Calculated properties

[MACE-MPA-0 (machine-learned potential)] In4Ga2AsSb5 (P3m1, trigonal), Sn_In (site 2 of 4), 1/12 substitution: ΔE_sub = 0.5 eV
[GGA-PBEsol] 8H-silicon carbide (P63mc, hexagonal), In_Si (site 3 of 4), doped with 12.5% indium (remark: doubtful): net μ_spin per cell = 0.210 Bohr magnetons, largest on-site spin moment = 0.126 Bohr magnetons